First-principles data

Compound	Case	Method	Remark	Energy change on moving the solute from a substitutional site in bulk Mo to the segregation site [eV]
Ti at the Σ17 (530)[001] symmetric tilt grain boundary in bcc Mo	substituting on the most compressed Mo site, one solute atom per 0.87 nm²	DFT-r2SCAN	this method missed its lab check	0.25